DFT results

Formula & Space group & System & Functional & Result \\
\hline
Hf3Zr3CN5 & Pmm2 & Hf_Zr^0 center (site 3 of 3), 24-atom supercell, referenced to the pure elements & DFT-PBEsol & formation energy 0.12 eV \\
SnGe5 & P21 & In substituting for Ge (site 5 of 5), 1 in 20 & DFT-HSE06 & energy of substitution 0.59 eV \\
CuIn2Se3Cl & P1 & V_In^0 center (site 2 of 2), 35-atom host supercell & DFT-PBEsol & total magnetization of the cell 1 μB; largest atomic spin magnetic moment 0.237 μB \\
BaAg2SiSe2Te2 & C2 & (100) face, d_slab = 7.3 Å & DFT-r2SCAN & calculated band gap 1.84 eV \\